DFT results

| Formula | Symmetry | Theory | Result |
|---|---|---|---|
| PtGeO₄ | No. 10 | r2SCAN meta-GGA | compression modulus 248 GPa |
| Cs4SnBr6 | R-3c | r2SCAN+rVV10 | E_above_hull 0.0 meV atom⁻¹; crystal binding energy relative to isolated atoms 3.15 eV/atom; density ρ 4.11 g/cm3; ΔEf with SOC -1.737 eV/atom |
| ScCo₄Zn₈ | No. 139 | r2SCAN meta-GGA | Sc 3d orbital occupancy per atom 2.1; occupied Sc 3d band center relative to the Fermi level -2.06 eV; Co 3d orbital occupancy per atom 8.0; occupied Co 3d band center relative to the Fermi level -2.29 eV; Zn 3d orbital occupancy per atom 10; occupied Zn 3d band center relative to the Fermi level -7.51 eV |
| La₅Ru₃Al₂ | No. 199 | r2SCAN meta-GGA | magnitude of the Al quadrupole coupling constant 9.23 MHz; highest zero-field quadrupole resonance frequency of the Al nuclei 2.77 MHz |
| La6Ti2O5S8 | P21/m | r2SCAN meta-GGA | slope of Eg versus pressure -10.5 meV/GPa; calculated volumetric deformation potential of the energy gap 0.88 eV; calculated direct-gap volume deformation potential aV 0.88 eV; bulk modulus under hydrostatic loading 83.8 GPa |
| RbCu₂H₃Se₂O₁₀ | No. 12 | r2SCAN+U | V/N 11.9 Å³/atom |
| C₁₀H₉BrN₄OS | No. 2 | r2SCAN+rVV10 | me* at 26° from the (100) plane normal 4.3 m_0; me* (7° from [111̄]) 14 m_0 |
| BaZnTi₂O₆ | No. 15 | r2SCAN shifted to the HSE06 gap | photon energy at which the direct absorption coefficient reaches 1 μm⁻¹ 5.02 eV; calculated optical absorption onset relative to Eg 0.14 eV; photon energy at which the direct absorption coefficient reaches 10 μm⁻¹ 5.41 eV; optical absorption coefficient for vertical transitions at a wavelength of 589 nm 0.00 per μm; photovoltaic efficiency limit of a 0.5 μm film from direct optical transitions 0.0 % |
| AgGe₂BO₆ | No. 15 | r2SCAN meta-GGA | Ag 4d orbital occupancy per atom 9.9; centroid of the occupied Ag 4d PDOS (E_VBM = 0) -1.31 eV; Ge 4s orbital occupancy per atom 0.5; centroid of the occupied Ge 4s PDOS (E_VBM = 0) -9.31 eV; Ge 4p orbital occupancy per atom 1.0; centroid of the occupied Ge 4p PDOS (E_VBM = 0) -5.82 eV |
| Sn₄Bi₂P | No. 166 | r2SCAN+rVV10 | minimum Sn–P interatomic distance 2.84 angstrom; minimum Sn–Bi interatomic distance 3.00 angstrom |
| Mg₁₅Bi | No. 187 | r2SCAN meta-GGA | average interband ε₂ between 800 and 2500 nm 80 |
| Rb3La3NpO8 | R-3m | r2SCAN meta-GGA | Np-projected spin moment magnitude from a calculation with spin-orbit coupling 2.46 μ_B; total spin magnetic moment with spin-orbit coupling 2.85 μB per formula unit |
| RhMoO4 | I41md | r2SCAN+U | V/N 10.9 Å³/atom |
| NaBaBiHfO₆ | No. 216 | r2SCAN shifted to the HSE06 gap | photon energy at which the direct absorption coefficient reaches 10 μm⁻¹ 4.14 eV; optical absorption coefficient for vertical transitions at a wavelength of 589 nm 0.00 per μm; photovoltaic efficiency limit of a 0.5 μm film from direct optical transitions 0.1 % |
| CeRuIn | No. 12 | r2SCAN meta-GGA | CIELAB lightness L* 75; CIELAB a* 0.00; b* 3; CIE 1976 a,b chroma 3 |
| Cu9Ta16O48 | Fmmm | r2SCAN+U | total spin magnetic moment with spin-orbit coupling 6.98 μB per formula unit |
| Sr₂PtSn₂ | No. 12 | r2SCAN meta-GGA | density of states at the Fermi level 0.45 per eV per atom |
| MnRu₂ | No. 8 | r2SCAN meta-GGA | average volume of manganese atoms by Bader partitioning 10.8 Å³; average volume of ruthenium atoms by Bader partitioning 14.8 Å³ |
| Ag₂NiCl₄ | No. 65 | HSE06 hybrid DFT | calculated minimum direct band gap 3.04 eV |
| AgAu2PS4 | I222 | r2SCAN+rVV10 shifted to the HSE06 gap | refractive index na at 589 nm 2.88; index of refraction along b at a wavelength of 589 nm 2.97; refractive index at 589 nm for light polarized along c 2.67 |
| AmBrCl2 | Pm | r2SCAN+rVV10 | conduction-band density-of-states effective mass 16 m_0; effective DOS Nc (T = 300 K) 1.6e+21 cm⁻³; energy difference from the first conduction band to the next with the same spin 0.00 eV; energy separation to the opposite-spin conduction band minimum 2.67 eV; hole effective mass mp* 7.3 m_0; mh* (DOS) 5.5 m_0 |
| Ba3Ir2Zn7 | I4/mmm | r2SCAN meta-GGA | density of states at the Fermi energy including spin-orbit interaction 0.37 per eV per atom |
| Cs₂HgMoCl₆ | No. 166 | r2SCAN+U+rVV10 | calculated band gap Eg 0.11 eV |
| Cu₂NiSnSe₄ | No. 1 | r2SCAN meta-GGA | V/N 22.3 Å³/atom |